Calculated properties

## gaseous Mn(CO)4, name: tetracarbonylmanganese
ωB97X-D3(BJ) results
remark: a ground state's spin is unsure
Mn-C distance (center to ligand): 1.865 Å
smallest C-Mn-C angle: 90 degrees
largest C-Mn-C angle: 178 degrees